First-principles data

## RbMg4Sb2As (P4/mmm, no. 123)
r²SCAN results
r²SCAN energy gap without spin-orbit interaction: 1.19 eV

## KPH4 (Cmcm, no. 63)
r²SCAN results
r²SCAN energy gap without spin-orbit interaction: 2.61 eV

## SrPbGa4O8 (Imm2, no. 44)
r²SCAN results
r²SCAN energy gap without spin-orbit interaction: 3.91 eV

## Na4ZnU3N8 (R-3m, no. 166)
r²SCAN results
r²SCAN energy gap without spin-orbit interaction: 1.20 eV

## AcH2Br (P-3m1, no. 164)
r²SCAN results
r²SCAN energy gap without spin-orbit interaction: 3.27 eV

## Na2ReH9 (Pnma, no. 62)
r²SCAN results
r²SCAN energy gap without spin-orbit interaction: 5.55 eV

## CaLaAgTe3 (P21/m)
r²SCAN results
r²SCAN energy gap without spin-orbit interaction: 0.99 eV

## Rb3OBr (Pnma)
r²SCAN results
r²SCAN energy gap without spin-orbit interaction: 1.67 eV

## Na4Hf2Ge3O12 (R-3c, no. 167)
r²SCAN results
r²SCAN energy gap without spin-orbit interaction: 4.44 eV

## GaGeI (Cmcm)
r²SCAN results
r²SCAN energy gap without spin-orbit interaction: 0.53 eV

## RbAsBr4 (Cmcm, no. 63)
r²SCAN results
r²SCAN energy gap without spin-orbit interaction: 0.73 eV

## Rb3TcH8 (I-42m, no. 121)
r²SCAN results
r²SCAN energy gap without spin-orbit interaction: 2.53 eV